Simulation summary

| Formula | Space group | System | Theory | Mean nearest-neighbour (NN) spacing [angstrom] | Distance from As to its farthest first-shell neighbor [angstrom] |
|---|---|---|---|---|---|
| Nb3AsP2 | C2 | +2.4% biaxial strain in the (100) plane, other dimensions held | r²SCAN | 2.579 | 2.678 |